KMnVF₆ (P312), biaxial ε∥ = -2%, (0001) plane / DFT-PBEsol / highest spin moment of any atom: 4.517 μB / strain energy: 1.633 meV/atom / mean in-plane stress σ∥ (positive = tensile): -1.286 GPa
Rb2CrCl2Br2 (I4/mmm), spins ferromagnetic / HSEsol / highest spin moment of any atom: 3.698 μB
Ti₂Hf₂O₇ (C2/m), with the lattice vectors of Lu₂Hf₂O₇ / LAK / highest spin moment of any atom: 0.927 μB
BaNi4InO7 (F-43m), spins up-up-down-down / DFT-PBEsol / highest spin moment of any atom: 1.260 μB / electronic density of states near the Fermi level (within about 0.4 eV): 0.808 states/eV per atom
Rb₂MoOCl₅ (I4mm), (110) biaxial strain, ε∥ = +2%, ε⊥ = 0 / DFT-r2SCAN / highest spin moment of any atom: 0.879 μB / strain energy: 1.523 meV/atom / mean in-plane stress σ∥ (positive = tensile): 0.552 GPa
K3CrO4 (I-42m) / DFT-r2SCAN / highest spin moment of any atom: 0.938 μB / median of the energy distribution of optical transitions: 6.954 eV
GaGdO₃ (Cmcm) / DFT-PBEsol / highest spin moment of any atom: 6.786 μB
NdOAt (P4/nmm) / LDA+U / highest spin moment of any atom: 2.953 μB
Tl₂MnSiS₄ (I4̄2m), with the lattice vectors of Tl₂MnSiSe₄ / MS-B86bl / highest spin moment of any atom: 4.433 μB
FePd₂Cu (I4/mmm), ↑↑↓↓ spin order / DFT (LDA) / highest spin moment of any atom: 2.960 μB / relative energy ΔE (FM start = 0): 82.03 meV per Fe atom
vanadium(III) chloride (R3̄) / r²SCAN+rVV10 / highest spin moment of any atom: 1.869 μB
YMn₃Al₃GaO₁₂ (R3̄), parallel (FM) spin order / DFT-r2SCAN / highest spin moment of any atom: 3.283 μB